{"formula": "InxGa1−xAs (x = 0.75)/In0.625Ga0.375As0.8125P0.1875 heterojunction on a (001) In0.5Al0.5As substrate", "xc": "HSE06+SOC", "CBO (In0.625Ga0.375As0.8125P0.1875 − In0.75Ga0.25As) [eV]": 0.143, "VBO (In0.75Ga0.25As − In0.625Ga0.375As0.8125P0.1875) [eV]": 0.137, "computed bandgap of In0.75Ga0.25As [eV]": 0.450, "computed bandgap of In0.625Ga0.375As0.8125P0.1875 [eV]": 0.730}